Formula, Space group, System, Functional, Remark, Electric quadrupole interaction constant eQV_zz/h of O-17 [MHz], Atomic spin population (Voronoi partitioning) [electrons]
quartz (SiO2), P3221, "Ga replacing Si complexed with the H interstitial, charge -1, spin 1/2, about C1 symmetry, nucleus: O with 1 Si at 1.57 Å and 1 Ga at 1.82 Å, 1.82 Å from the atom with the most spin", r²SCAN on HSE06 geometries, this charge is never the stable one, -4.57, 0.073